Simulation summary

Formula; Symmetry; Functional; Total magnetic moment per atom [μ_B/atom]
LaIrAl4Si2; P4/mmm, no. 123; r2SCAN; 0.0
KCu2NbS4; Pma2, no. 28; r2SCAN; 0.0
K2CoMnS4; C222, no. 21; r2SCAN; 0.0
TiIrP; Pnma, no. 62; PBE; 0.0
Li2CoAlO4; C2/m, no. 12; r²SCAN+U; 0.0
Mn2SiO4; Fddd, no. 70; HSE06; 0.0
Sr6N3H2Br; P-3m1, no. 164; r²SCANh; 0.0
YPdPb; P-62m; r2SCAN; 0.0
MnCrF7; Imma; r²SCAN+U; 0.0
Sr(H2PO2)2; C2/c, no. 15; r²SCAN+rVV10; 0.0
LaPdCu; P63/mmc, no. 194; r2SCAN; 0.0
Ba2PbTiO6; P4mm, no. 99; r²SCANh; 0.0
Nb2W5Co6; R3m, no. 160; r2SCAN; 0.0
InIrS3; Pna21; r2SCAN; 0.0
Rb3As7; P-1, no. 2; r²SCAN+rVV10; 0.0
Mn4NBr5; P31m, no. 157; r²SCAN+U+rVV10; 0.0